Calculations on BeZn2S3 (space group Imm2) with DFT (PBEsol) yield a lowest Γ-point phonon frequency excluding acoustic modes (imaginary reported as negative) of 90.93 1/cm.

With r2SCAN meta-GGA, we obtain for AlCuNiTi (space group #216) a volume of 12.9 A^3/atom.

With DD-RSH-CAM, we obtain for Cs$_{2}$I$_{4}$Se (space group #139) ((001) in-plane biaxial strain of +3%) a calculated energy gap of 3.71 eV.

Calculations on C$_{3}$Y$_{4}$ (space group #220) with SevenNet-l3i5 (machine-learned potential) yield a lowest Γ-point phonon frequency excluding acoustic modes (imaginary reported as negative) of 97.24 1/cm.

Calculations on In$_{2}$NTi$_{6}$ (space group #164) with HSE12s yield a density of states within about 0.2 eV of the Fermi energy of 0.867 states/eV per atom.

Calculations on CaMg$_{2}$Te$_{3}$ (space group #71) with MS-B86bl yield a hole conductivity effective mass (directional harmonic mean) of 0.352 mₑ.

With r2SCAN-L, we obtain for NiCoO2 (space group R-3m) a density of states within about 0.2 eV of the Fermi energy of 0.277 states/eV per atom and a mean Fermi speed of 3.158 10⁵ m/s.

With PET-OMat-S (machine-learned potential), we obtain for Pd2Ag2Al (space group I4/mmm) a VRH shear modulus G of 39.69 GPa, a polycrystalline Young's modulus (Hill) of 106.8 GPa, an elastic stiffness constant C$_{11}$ of 165.2 GPa, an elastic stiffness constant C$_{12}$ of 82.52 GPa, an elastic stiffness constant C$_{13}$ of 101.1 GPa and an elastic stiffness constant C$_{33}$ of 141.8 GPa.